Calculated properties

When Ga_i–P_N in gallium(III) nitride (charge +1, C1 symmetry, local vibrational mode: the highest of 4 found about its light atoms, in a phonon gap) is calculated with DFT-r2SCAN (remark: its lab check passed, but had no case like this), the harmonic frequency is 482 cm^-1. When the Ti_i defect in zinc-blende boron monoarsenide (charge state +1, 3 unpaired electrons) is calculated with DFT-HSE06, the Ti–B interatomic distance (4 closest B neighbours) is 2.15 Å, the force constant k of the Ti–B stretch (4 nearest B atoms) is 7.0 eV/Å², the Ti–As interatomic distance (6 closest As neighbours) is 2.52 Å and the force constant k of the Ti–As stretch (6 nearest As atoms) is 7.9 eV/Å². We ran DFT-HSE06 on Sr on Hf's site next to interstitial H in monoclinic HfO2 (space group P21/c) (in its lowest form at each charge) (remark: the pair may not be bound; it may have changed its form; not checked against measurements) and found that its E_form(ε_biax = -2%) − E_form(ε_biax = 0), (001) plane, q = -3, EF = EV is 493 meV. We ran HSE06 on r²SCAN geometries on an In atom (bonded to 5 O; to 6 O without the defect; 2.39 Å from the defect) at an O vacancy (charge +2; the missing O was bonded to 3 In; nearest metals In at 2.3 Å, In at 2.3 Å, In at 2.4 Å, Zn at 3.1 Å and In at 3.6 Å) in In-Zn-O in the amorphous phase (In:Zn at. ratio 2:1) (remark: such values missed their lab check, which had only other elements; a learned potential made the glass) and found that its ¹¹⁵In NMR quadrupolar coupling parameter C_Q is 273 MHz.